Calculated properties

Q: What does r2SCAN+rVV10 give for fluorine adatom on bare amorphous InGaZnO4 (coverage 0.86 per nm²) (remark: one small patch, and a learned potential made the glass)?
A: The E_def,surf is 2.05 eV, the interaction energy of the strained adsorbate and surface in the distortion/interaction analysis is -4.88 eV, the nonlocal dispersion contribution to the adsorption energy is -0.09 eV, the zero-point vibrational energy difference upon adsorption is 0.05 eV and the top harmonic vibrational wavenumber of the adsorbate is 584 1/cm.